Calculated properties

1. TeY [P-6m2, #187]: PBE (remark: without LO-TO splitting) highest optical phonon frequency at Γ 171 1/cm
2. CO6SiTi [P2, #3]: PBE mean distance d_avg of the 4 nearest atoms from the Ti site 1.810 Å